First-principles data

When Rh3CaC in #221 is calculated with a calculation of the electrons' pair interaction (RPA screening on LDA's bands, with Morel-Anderson retardation), the μ* (ħω_ph = 25 meV) is 0.17.